Computed values

compound & case & functional & highest normal-mode frequency (harmonic) [1/cm] \\
\hline
C4H5O5⁻ in water & singlet, protonated at alcohol O and carboxyl O; ligand, in any protonation state: L-malate & B3LYP-D4/C-PCM with no outer waters & 3693 \\